DFT results

Ag2TeI6 in No. 148 was studied in rVV10 (remark: doubtful), where its average electron effective mass equals 0.79 mₑ.
titanium dichloride in No. 42 (-0.5% biaxial strain parallel to (010)) was studied in OFR2 (remark: doubtful), where its average electron effective mass equals 1.11 mₑ.
B2 cesium bromide (-2.4% biaxial strain parallel to (110)) was studied in HSE06, where its average electron effective mass equals 0.31 mₑ.
Within r2SCAN+D3(BJ), C10H12O8 in No. 2 (pressurized to 3 GPa) (remark: doubtful) is found to have an average electron effective mass of 3.97 mₑ.